{"compound": "SrCoMn₂O₆", "space_group": "C2/m, monoclinic", "method": "PBE+U", "formation energy [eV per atom]": -2.0}
{"compound": "SnHg₂Se₂Te", "space_group": "P3m1, trigonal", "method": "LDA", "formation energy [eV per atom]": -0.2}
{"compound": "V2O2S", "space_group": "I41md", "method": "GGA-PBEsol", "formation energy [eV per atom]": -1.6}
{"compound": "NbTiCo4", "space_group": "F-43m", "method": "SevenNet-0 (machine-learned potential)", "formation energy [eV per atom]": -0.3}